Computed values

According to DFT (r2SCAN), TiZrN2 (space group #65) (+1% biaxial strain parallel to (010)) has a longest Ti bond length in the first coordination shell of 2.245 Å and a strain perpendicular to the (010) plane of -0.645 %.

At the DFT-PBEsol level, C54 TiSi2 (space group #70) (+1.2% biaxial strain parallel to (001)) shows a longest Ti bond length in the first coordination shell of 2.782 Å and a strain perpendicular to the (001) plane of -0.281 %.

At the DFT (r2SCAN) level, NiTi2HfSi4 (space group #6) (+0.75% biaxial strain parallel to (100)) shows a longest Ti bond length in the first coordination shell of 2.754 Å and a strain perpendicular to the (100) plane of -0.573 %.

According to DFT-PBE, brookite TiO2 (+1.5% biaxial strain parallel to (100)) has a longest Ti bond length in the first coordination shell of 2.138 Å and a strain perpendicular to the (100) plane of -1.396 %.

At the DFT-PBEsol level, TiPbO2S (space group #25) (at a pressure of 6 GPa) shows a longest Ti bond length in the first coordination shell of 1.928 Å and a volumetric change of -7.800 %.

At the DFT-PBEsol level, IrTi2HfSi4 (space group #6) (+3% biaxial strain parallel to (001)) shows a longest Ti bond length in the first coordination shell of 2.787 Å and a strain perpendicular to the (001) plane of -3.303 %.

According to DFT-PBE, VTi3Si2Ge2 (space group #47) (at a pressure of 4 GPa) has a longest Ti bond length in the first coordination shell of 2.910 Å and a volumetric change of -3.119 %.

According to DFT-PBEsol, TiSnPb2O6 (space group #38) (-1% biaxial strain parallel to (001)) has a longest Ti bond length in the first coordination shell of 2.376 Å and a strain perpendicular to the (001) plane of 1.876 %.

According to DFT-PBE, TiMo (space group Cmmm) (-0.5% biaxial strain in the (001) plane) has a longest Ti bond length in the first coordination shell of 3.172 Å and a strain perpendicular to the (001) plane of 0.531 %.

According to DFT (r2SCAN), TiZrSi2 (space group #31) has a longest Ti bond length in the first coordination shell of 2.771 Å.

At the DFT (r2SCAN) level, TiHfSi2O8 (space group #47) shows a longest Ti bond length in the first coordination shell of 2.017 Å.

According to DFT-PBE, TaTiO4 (space group #65) (-1% [010] uniaxial strain) has a longest Ti bond length in the first coordination shell of 2.026 Å and a strain averaged over the two transverse directions of 0.193 %.